{"compound": "C2H6 adsorption complex on clean Ti(0001)", "system": "associative (non-dissociative) adsorption at 0.84 nm⁻²", "method": "r2SCAN+rVV10", "remark": "the slab's magnetism is unchecked; the slab's magnetism is probably much exaggerated", "shortest adsorbate–surface H–Ti distance [Å]": 2.53, "largest change in C-H bond length on adsorption [Å]": 0.012, "maximum change in C–C bond length upon adsorption [Å]": -0.003}